crystal; system; theory; remark; result
bare Si(100) in the p(2×2) buckled-dimer reconstruction; Cl atom (bonded to Si, and to Si of the surface) of intact adsorbed SiMe2Cl2, coverage 0.85 per nm²; PBEsol ΔSCF on r2SCAN+rVV10 geometries; "its lab check passed, but had no case like this; at best metastable, as a reacted form is lower"; core-level Cl 2p3/2 binding energy (from the vacuum level of the adsorbate-free surface, calibrated to one measured line) 205.39 eV
InGaZnO4 (amorphous, bare surface); "Cl atom (in Cl2HSi; bonded to Si) of reacted SiHCl3 (split into Cl2HSi (on O and Zn) and Cl (on Ga)), coverage 0.86 per nm²"; r2SCAN ΔSCF on r2SCAN+rVV10 geometries; "its lab check passed, but had no case like this; one small patch, and a learned potential made the glass; other products may be lower"; core-level Cl 2p3/2 binding energy (from the vacuum level of the adsorbate-free surface, calibrated to one measured line) 205.85 eV
bare NiAl(110); "Cl atom (bonded to Ta, and to Al of the surface; one of 4 alike) of intact adsorbed TaCl5, coverage 1.08 per nm²"; PBEsol ΔSCF on r2SCAN+rVV10 geometries; its lab check passed, but had no case like this; core-level Cl 2p3/2 binding energy (from the Fermi level, calibrated to one measured line) 198.96 eV
dried amorphous SiO2 surface with strained, exposed Si and a free OH density of 1.4 nm⁻²; Cl atom (bonded to Si of the surface) of reacted BCl3 (split into BCl2 (on O) and Cl (on Si)), coverage 0.69 per nm²; PBEsol ΔSCF on r2SCAN+rVV10 geometries; "its lab check passed, but had no case like this; one small patch, and a learned potential made the glass; the surface is metastable, as it has a lower form; other products may be lower"; core-level Cl 2p3/2 binding energy (from the vacuum level of the adsorbate-free surface, calibrated to one measured line) 205.99 eV
clean m-HfO2(001); "Cl atom (in BCl2; bonded to B, and to 2 Hf of the surface) of reacted BCl3 (split into BCl2 (on Hf and O) and Cl (on Hf)), coverage 0.95 per nm²"; HSE06 ΔSCF on r2SCAN+rVV10 geometries; "its lab check passed, but had no case like this; the surface is metastable, as it has a lower form; other products may be lower"; core-level Cl 2p3/2 binding energy (from the vacuum level of the adsorbate-free surface, calibrated to one measured line) 205.08 eV
uncovered (111) face of iridium; "Cl atom (in Cl5W; bonded to W) of reacted WCl6 (split into Cl5W (on Ir) and Cl (on Ir)), coverage 0.98 per nm²"; PBEsol ΔSCF on r2SCAN+rVV10 geometries; "its lab check passed, but had no case like this; other products may be lower; a charge-transfer final state, so the main line may lie higher"; core-level Cl 2p3/2 binding energy (from the Fermi level, calibrated to one measured line) 197.83 eV
Ru(0001), with a quarter layer of O in hcp hollows (2×2); "Cl atom (in ClGa; bonded to Ga) of reacted GaCl3 (split into ClGa (on Ru) and 2 × Cl (on Ru)), coverage 0.99 per nm²"; RPBE ΔSCF on r2SCAN+rVV10 geometries; "its lab check passed, but had no case like this; other products may be lower"; core-level Cl 2p3/2 binding energy (from the Fermi level, calibrated to one measured line) 198.53 eV
Mo(110), with half a layer of O in threefold hollows (2×1); "Cl atom (in Cl3Hf; bonded to Hf, and to 2 Mo of the surface) of the adsorbed product of the step HfCl4 → HfCl3* + Cl*, coverage 0.89 per nm²"; RPBE ΔSCF on r2SCAN+rVV10 geometries; "its lab check passed, but had no case like this; the product may have lower forms"; core-level Cl 2p3/2 binding energy (from the Fermi level, calibrated to one measured line) 198.82 eV
bare TiN(100); Cl atom (bonded to Ti of the surface) of the adsorbed product of the step HfCl4 → HfCl3* + Cl*, coverage 0.86 per nm²; r2SCAN ΔSCF on r2SCAN+rVV10 geometries; "its lab check passed, but had no case like this; the program warned about the relaxation's electronic state; the product may have lower forms"; core-level Cl 2p3/2 binding energy (from the Fermi level, calibrated to one measured line) 198.08 eV
hydroxylated α-Al2O3(0001), with 15.3 bridging OH per nm²; "Cl atom (in C3H7Cl2Si; bonded to Si; accepting an H bond from O; one of 2 alike) of the adsorbed product of the step O-H* + Si(nPr)Cl3 → O-Si(nPr)Cl2* + HCl, coverage 0.73 per nm²"; PBEsol ΔSCF on r2SCAN+rVV10 geometries; "its lab check passed, but had no case like this; the product may have lower forms"; core-level Cl 2p3/2 binding energy (from the vacuum level of the adsorbate-free surface, calibrated to one measured line) 203.92 eV
bare Ge(100) in the p(2×2) buckled-dimer reconstruction; "Cl atom (in Cl2HSi; bonded to Si; one of 2 alike) of reacted SiHCl3 (split into Cl2HSi (on Ge) and Cl (on Ge)), coverage 0.78 per nm²"; PBEsol ΔSCF on r2SCAN+rVV10 geometries; "its lab check passed, but had no case like this; other products may be lower"; core-level Cl 2p3/2 binding energy (from the vacuum level of the adsorbate-free surface, calibrated to one measured line) 204.41 eV
uncovered (111) face of copper; "Cl atom (bonded to 3 Cu of the surface; one of 3 alike) of reacted PCl3 (split into P (on Cu) and 3 × Cl (on Cu)), coverage 1.14 per nm²"; r2SCAN ΔSCF on r2SCAN+rVV10 geometries; "its lab check passed, but had no case like this; other products may be lower"; core-level Cl 2p3/2 binding energy (from the Fermi level, calibrated to one measured line) 198.24 eV
bare Co(0001); Cl atom (bonded to 3 Co of the surface) of reacted SiMe3Cl (split into C2H6Si (on Co), CH3 (on Co) and Cl (on Co)), coverage 1.19 per nm²; RPBE ΔSCF on r2SCAN+rVV10 geometries; "its lab check passed, but had no case like this; other products may be lower"; core-level Cl 2p3/2 binding energy (from the Fermi level, calibrated to one measured line) 198.75 eV
clean NiSi(010) (Pnma setting, b the shortest axis); "Cl atom (bonded to Si of the surface; one of 2 alike) of reacted Si2Cl6 (split into Cl4Si2 (on Ni and Si) and 2 × Cl (on Si)), coverage 0.89 per nm²"; r2SCAN ΔSCF on r2SCAN+rVV10 geometries; "its lab check passed, but had no case like this; the thin slab distorts; the surface is metastable, as it has a lower form; other products may be lower"; core-level Cl 2p3/2 binding energy (from the Fermi level, calibrated to one measured line) 198.59 eV
clean RuAl(110) slab; Cl atom (bonded to Al and 2 Ru of the surface) of adsorbed atomic Cl, coverage 1.00 per nm²; PBEsol ΔSCF on r2SCAN+rVV10 geometries; its lab check passed, but had no case like this; core-level Cl 2p3/2 binding energy (from the Fermi level, calibrated to one measured line) 198.95 eV
gaseous gallium monochloride (GaCl); Cl atom (bonded to Ga), isolated molecule; PBEsol ΔSCF on r2SCAN+rVV10 geometries; its lab check passed, but lacked some of these elements; "core-level Cl 2p3/2 binding energy (from the vacuum level, calibrated to one measured line) 205.03 eV; core-level Cl 2p3/2 binding-energy shift (relative to Cl bonded to H in gaseous HCl) -2.36 eV"